Computed values

Task: estimate the DFT (PBEsol) result for SnGeSiN<sub>4</sub> [Pm] ((100) biaxial strain, ε = -1.2%).
Answer: atomic volume 13 A^3/atom

In the lab, MgO (rocksalt, Fm-3m) shows a static permittivity of 9.83 (300 K).
Task: estimate the DFT (PBEsol) result for MgO [P4<sub>2</sub>/mnm].
Answer: static dielectric constant 6

Q: What does DFT (PBEsol) give for In<sub>3</sub>PAsSb [Cm]?
A: The minimum first-shell distance around Sb is 2.771 Å and the longest Sb–neighbour distance in the first coordination sphere is 2.804 Å.

Q: What does PET-OMAD-S (machine-learned potential) give for Pb<sub>2</sub>TeS [P4/mmm] (under +3.6% shear between [110] and [001])?
A: The strain energy E<sub>s</sub> is 1.213 meV atom⁻¹ and the shear stress τ is 0.368 GPa.

Q: What does optB88-vdW give for AgNiCo<sub>2</sub> [Pmm2]?
A: The net spin moment is 1.0 Bohr magnetons per atom.

Task: estimate the rev-vdW-DF2 result for ZrTe<sub>2</sub> [P-3m1].
Answer: atomic volume 30 A^3/atom

Q: What does PBEsol+D3(BJ) give for zinc-blende ZnSe ((111) biaxial strain, ε = -1%)?
A: The strain energy E<sub>s</sub> is 1.679 meV atom⁻¹ and the mean in-plane normal stress in the tension-positive convention is -1.242 GPa.

Task: estimate the CHGNet 0.3.0+D3(BJ) (machine-learned potential) result for Ba<sub>2</sub>Si [Fm-3m] ((001) biaxial strain, ε = +1.5%).
Answer: strain energy E<sub>s</sub> 2.583 meV atom⁻¹ and mean in-plane normal stress in the tension-positive convention 0.703 GPa